[HSE06 on r²SCAN geometries] low-density amorphous InGaZnO4 (4.75 g/cm³), Zn atom (neighbours O at 1.96, 1.97, 1.98 and 2.01 Å; nearest metal Zn at 2.89 Å; 5.02 Å from the defect) at an O vacancy (charge +1; the missing O was bonded to 2 In and 1 Ga; nearest metals Ga at 1.9 Å, In at 2.0 Å, In at 2.5 Å, Ga at 3.3 Å and In at 3.7 Å) (remark: a learned potential made the glass; this form is never the stable one in HSE06): Ns↑ − Ns↓ in the atom's PAW sphere = 0.003 electrons, p contribution to the atom's net spin in its projector augmented-wave (PAW) sphere = 0.003 electrons, on-site d spin population (PAW sphere) = 0.001 electrons